Simulation summary

Compound & Symmetry & Case & Theory & Lattice parameter a [angstrom] & Lattice constant b [angstrom] & c-axis lattice parameter [angstrom] & Doped-site bond distance d_avg, averaged over the 6 nearest neighbours [angstrom] & Change in cell volume per atom [%] \\
\hline
YCo₃O₆ & C2/m & Mn at the Co position (site 1 of 2), 1-in-9 replacement & r2SCAN & 4.947 & 8.428 & 5.513 & 1.984 & 1.980 \\
ScHf3Al8 & Cm & Cd substituting for Al (site 2 of 4), 1 in 24 & r2SCAN & 9.158 & 5.287 & 9.155 & 2.657 & 0.780 \\